{"compound": "BaSrZr2O6", "space_group": "Amm2", "method": "mBJ", "remark": "doubtful: the result may have an error that comes from the set-up or the analysis", "directionally averaged hole effective mass (harmonic mean) [m_0]": 1.585}
{"compound": "Y₂CoCrO₆", "space_group": "R-3, No. 148", "method": "r2SCAN", "net magnetic moment μ [μB per atom]": 0.30}
{"compound": "selenium monosulfide", "space_group": "P1, No. 1", "system": "under 3 GPa pressure", "method": "HSE06+D3", "theoretical min. direct gap [eV]": 2.482}
{"compound": "ordered Ba₀.₅Sr₀.₅Ga₃Al₀.₅In₀.₅", "space_group": "Imm2, No. 44", "system": "(010)-plane biaxial strain: +2%", "method": "PBEsol", "mean in-plane stress σ∥ (positive = tensile) [GPa]": 1.745}
{"compound": "YPdMn", "space_group": "Pmma, No. 51", "method": "r2SCAN", "remark": "not the ground state; doubtful: a missing or small moment may come from starting with too little spin, or none", "formation energy per atom [eV/atom]": -0.09}
{"compound": "MgPbSnS₃", "space_group": "P3m1, No. 156", "method": "BEEF-vdW", "average electron effective mass [m_0]": 0.32}
{"compound": "Mg₃Be₃Se₅Te", "space_group": "P3m1, No. 156", "method": "r2SCAN", "formation energy per atom [eV/atom]": -1.05}
{"compound": "SrLa₂Nb₂O₉", "space_group": "I4/mmm, No. 139", "method": "HSE06", "volume per atom [Å³ per atom]": 13.9}